Simulation summary

Within r²SCAN+SOC, a neutral Mg antisite on the Ru site (Mg(Ru)) in Ga2Ru3Mg3B in P-62m (periodic cell with 27 atoms) is found to have a density of states within about 0.4 eV of the Fermi level of 0.351 states/eV per atom.

GaAl3N2Sb2 in Cmm2 was studied in AM05, where its density of states within about 0.4 eV of the Fermi level equals 0.238 states/eV per atom.

Au3Ba2Ge in Pmm2 was studied in r²SCAN+SOC, where its density of states within about 0.4 eV of the Fermi level equals 0.502 states/eV per atom.

A neutral Y antisite on the Ca site (Y(Ca)) (site 1 of 2) in YCa2SrSe4 in P2/m (periodic cell with 32 atoms) was studied in vdW-DF-cx, where its density of states within about 0.4 eV of the Fermi level equals 0.284 states/eV per atom.

Within r²SCAN+SOC, a neutral N interstitial in Ta4Nb2C3 in P31m (27-atom cell) is found to have a density of states within about 0.4 eV of the Fermi level of 0.317 states/eV per atom.

An Er-for-Sc substitution (Er(Sc)) in Pt9NbSc2 in P4/mmm (on 1 of 4 sublattice sites) was studied in DFT-HSE06 (remark: doubtful), where its density of states within about 0.4 eV of the Fermi level equals 0.294 states/eV per atom.

Within r²SCAN+SOC, a K-for-La substitution (K(La)) in RhLaSi2 in C2/c (on 1 of 8 sublattice sites) is found to have a density of states within about 0.4 eV of the Fermi level of 0.495 states/eV per atom.

A P-for-S substitution (P(S)) (next to 1 Mg and 3 Mn) in Mn3CrMg2S8 in R-3m (on 1 of 16 sublattice sites) was studied in r²SCAN+rVV10, where its density of states within about 0.4 eV of the Fermi level equals 0.286 states/eV per atom, its spin polarisation near the Fermi level equals 99.78 %, its net spin moment of the cell equals 29 μB and its largest spin moment on one atom equals 3.974 μB.

Within rVV10, W2NbS3Te2Se in Cm is found to have a density of states within about 0.4 eV of the Fermi level of 0.384 states/eV per atom and an energy of mixing from NbW2S3Te3 and NbW2S3Se3 in the Cm structure of 4.202 meV/atom.

Within r²SCAN+rVV10, Co3U in C2/m is found to have a density of states within about 0.4 eV of the Fermi level of 1.411 states/eV per atom.

Zr substituting for Ti in Ti3Ni4 in R-3 (1 in 12) was studied in HSEsol, where its density of states within about 0.4 eV of the Fermi level equals 0.487 states/eV per atom.

Within DFT-r2SCAN, ZnSr3N in Pm-3m is found to have a density of states within about 0.4 eV of the Fermi level of 0.707 states/eV per atom.